Computed values

We ran DFT (LDA) on the (100) surface of V4Al3 (I4/mmm) (6.2 Å film) and found that its E_vac − E_F is 3.8 eV.
When In2Ga3BAs6 (No. 6) is calculated with DFT-r2SCAN (remark: doubtful: the cell and its end members may not have kept one structure), the energy relative to the composition-weighted average of In5BAs6 and Ga5BAs6 in their Pm forms is 20.83 meV per atom.
We ran DFT (LDA) on the vanadium selenide VSe2 (No. 63) and found that its magnetic moment is 0.3 Bohr magnetons per atom.
We ran DFT-r2SCAN on the calcium lithium phosphide CaLi4P2 (No. 12) (remark: doubtful) and found that its CBM effective mass is 0.44 m0.
When the magnesium arsenide MgAs4 (No. 14) is calculated with r²SCANh, the optical transition energy (median) is 4.409 eV.
When ordered Rb0.5K0.5C(010) surface (No. 62) (d_slab = 5.7 Å) is calculated with SCAN+rVV10, the electron affinity χ is 0.5 eV.
When a neutral N vacancy in Sc5CN4 (I4/m) (30-atom cell, from the pure elements) is calculated with DFT-PBEsol, the energy of formation is 2.0 eV.
We ran DFT-r2SCAN on Li substituting for Ta (6-fold site) in TaN (P-62m) (1 in 18) and found that its a-axis length is 5.197 Å, its c is 2.900 Å, its average distance from the impurity site to the 6 nearest atoms is 2.197 Å and its lattice volume change on a per-atom basis is -0.460 %.
When the barium molybdenum tungsten oxide Ba2MoWO6 (No. 225) is calculated with LAK, the heat of formation is -2.7 eV/atom.
We ran DFT-PBEsol on Mg_Hf in ferroelectric orthorhombic HfO2 (1-in-8 replacement) and found that its R(589 nm) is 9.475 %, its 589 nm refractive index is 1.827, its 589 nm extinction coefficient is 0.284, its 193 nm refractive index is 2.737 and its 193 nm extinction coefficient is 0.835.
When the barium gold indium germanide BaAuIn2Ge (No. 107) is calculated with DFT-r2SCAN, the volume per atom is 26 Å³ per atom.
We ran r²SCAN+SOC on neutral v_N (next to 3 Mg, 2 Nb and 1 Zr) in magnesium zirconium niobium nitride Mg4ZrNb3N8 (No. 166) (32 atoms per supercell) and found that its average DOS within approximately ±0.4 eV of the Fermi level is 0.282 states/eV per atom.
We ran DFT-PBEsol on neutral Ti_Pd in Ti-Pd-Ga-Bi compound Ti2Pd2GaBi (No. 122) (24 atoms per supercell) (remark: doubtful: the moment doesn't fit the electron count, so bands are partly filled on this k-mesh) and found that its calculated occupied-unoccupied gap is 0.000 eV.
When the (110) surface of LiScPdSn (F-43m) (11.4 Å film) is calculated with DFT (LDA) (remark: doubtful: it includes the strain energy of another functional's geometry), the surface energy γ is 1.5 J/m^2.
We ran DFT-r2SCAN on Pd_Ni in Hf-Co-Ni-In compound HfCoNiIn (No. 216) (1-in-8 replacement) and found that its a-axis length is 6.281 Å, its average distance from the impurity site to the 8 nearest atoms is 2.763 Å and its lattice volume change on a per-atom basis is 1.119 %.
We ran DFT (LDA) on Cu_Zn in calcium nickel zinc antimonide Ca3Ni2Zn2Sb4 (No. 164) (1-in-6 replacement) (remark: doubtful: it includes the strain energy of another functional's geometry) and found that its substitution energy E_sub is 0.1 eV.
When zircon ScVO4(110) surface (d_slab = 7.2 Å) is calculated with r²SCAN+D3(BJ)-ATM, the electron affinity χ is 5.1 eV.
We ran MACE-MPA-0 (machine-learned potential) on Ti6V2CN3 (No. 8) and found that its Hill shear modulus is 94.94 GPa, its Young's modulus (Voigt–Reuss–Hill average) is 242.1 GPa and its isotropic Poisson ratio (VRH) is 0.275.
We ran PET-OMat-S (machine-learned potential) on neutral Sr_i in Sr-Pd-Au compound SrPd3Au2 (No. 191) (36-atom cell, chemical potentials of the pure elements) and found that its energy of formation is 0.2 eV.
When Cd_Zn in ZnInAsSe (No. 160) (1-in-7 replacement) is calculated with DFT-PBEsol, the calculated occupied-unoccupied gap is 0.066 eV.
When a (11-20) slab of lanthanum aluminum tungsten oxide LaAlWO6 (No. 149) (d_slab = 10.1 Å) is calculated with DFT-r2SCAN, the ionization energy is 7.3 eV.
We ran DFT (LDA) on rock-salt ScP (No. 225) and found that its average DOS within approximately ±0.4 eV of the Fermi level is 0.143 states/eV per atom.
When PbCdOCl2(010) surface (No. 14) (d_slab = 12.1 Å) is calculated with DFT (LDA), the electron affinity χ is 4.1 eV.
We ran DFT-HSE06 on a neutral Ge-on-Sn antisite (site 1 of 3) in Ba2Au3Sn4Ge (P-4m2) (30-atom cell, from the pure elements) (remark: doubtful: it includes the strain energy of another functional's geometry) and found that its energy of formation is 0.5 eV.